Computed values

PW91 predicts that Ca4ZnO5 (calcium zinc oxide) in R-3m has an electron effective mass of 0.55 m_e.

r2SCAN+rVV10 gives WMoTeSe3 in P1 (ε_[001] = -1%, uniaxial) a lattice constant a of 3.367 Å, a lattice constant b of 5.754 Å, a lattice constant c of 13.92 Å, a density of 8.165 g/cm³, a mean distance to the nearest neighbour of 2.554 Å and a shortest distance from Se to its first shell of neighbours of 2.518 Å.

PBE gives a two-dimensional crystal of BiSbTe3 an ionization potential of 5.19 eV.

r2SCAN gives the La-Pb compound La5Pb3 in P63/mcm a volume of 35.5 Å³/atom.

PBE predicts that a two-dimensional crystal of GeSb2S4 (remark: doubtful: the gap is so narrow that the bands may be crossed or inverted) has a calculated smallest direct gap of 0.340 eV.

PBEsol gives HfTi3O8 in C222 a volume of 12.0 Å³/atom.

PBEsol predicts that SnSi3 (tin silicide) in R3m (under biaxial strain of -1.5% in the (0001) plane) has a strain normal to the (0001) plane of 0.757 %.

AM05 predicts that InGaNAs in P3m1 has a calculated band gap of 0.00 eV.

MACE-MPA-0 (machine-learned potential) predicts that the Rh-Al compound RhAl5 in Amm2 (ε_[010] = -1.5%, uniaxial) has a volume of 14.9 Å³/atom.

PBEsol predicts that Ga3V3N8 (gallium vanadium nitride) in Pm (ε_[001] = -1.5%, uniaxial) has a volume of 12.4 Å³/atom.

SevenNet-0 (machine-learned potential) gives HfSn2GeO8 in Cm (remark: without LO-TO splitting) a highest zone-center phonon of 765 cm-1.

LAK gives the Mn-Co-Ni compound MnCoNi6 in P4/mmm (under biaxial strain of +1.6% in the (001) plane) a magnetic moment of 1.29 μB/atom.

PBEsol predicts that InGaAl2Sb4 (indium gallium aluminum antimonide) in Cm (ε_[001] = -1%, uniaxial) has a longest distance from In to its first shell of neighbours of 2.810 Å and a mean transverse strain of 0.272 %.

PBEsol gives YNbCS in R3m a density of states within about 0.2 eV of the Fermi level of 0.273 states/eV per atom and a mean Fermi velocity of 3.445 10⁵ m/s.

r2SCAN gives a two-dimensional crystal of WMoO6 (tungsten molybdenum oxide) (+1% in-plane biaxial strain) (remark: doubtful) an ionization potential of 8.95 eV.

PBEsol predicts that HfTiN2O in Cm has a formation energy of -2.14 eV/atom.